formula	case	functional	result
Cl-Ge(100)(2×1) with one Ge-Cl bond on each dimer atom	recoil ejection of GeCl from the surface, single 6.496 eV recoil event, entire GeCl fragment knocked perpendicularly away from the surface, initially held by 3 Ge–Ge bonds with its Ge atom 2.03 Å lower than the highest atom, lateral cell area 1.28 nm², 0 K	r2SCAN molecular dynamics	height gain of the GeCl after 15.89 fs 0.530 angstrom; height gain of the GeCl after 32.88 fs 1.03 angstrom; height gain of the GeCl after 52.23 fs 1.50 angstrom; height gain of the GeCl after 79.9 fs 2.07 angstrom; height gain of the GeCl after 106.51 fs 2.57 angstrom; height gain of the GeCl after 133.06 fs 3.00 angstrom
Cl-terminated Si0.5Ge0.5(100)-(2×1) (one Cl per dimer atom)	recoil ejection of GeCl from the surface, kick along the outward normal to the group GeCl as a whole, which has 2 Ge-Ge and 1 Ge-Si bonds to the surface and whose Ge lies 2.05 Å below the highest atom, 1.22 nm² cell at 0 K, one trajectory after a recoil of 7.011 eV	r2SCAN molecular dynamics	height gain of the GeCl after 15.48 fs 0.540 angstrom; height gain of the GeCl after 31.81 fs 1.04 angstrom; height gain of the GeCl after 50.45 fs 1.51 angstrom; height gain of the GeCl after 76.58 fs 2.06 angstrom; height gain of the GeCl after 100.43 fs 2.50 angstrom; height gain of the GeCl after 132.23 fs 3.01 angstrom